Computed values

At the MACE-MPA-0 (machine-learned potential) level, the (0001) surface of Ni2Sn3 in R-3c (10.9 Å film) shows a surface energy σ of 1.03 J m⁻².

According to PBEsol, the (100) surface of Fe7Ir in I4/mmm (8.0 Å film) has a surface energy σ of 2.80 J m⁻².

According to HISS, the (100) surface of CaHOF in Pmn21 (10.6 Å film) (remark: doubtful: it includes the strain energy of another functional's geometry) has a surface energy σ of 0.81 J m⁻².

According to PBEsol, a CaNi4Si2(001) slab in #136 (3.6 Å film) has a surface energy σ of 1.95 J m⁻².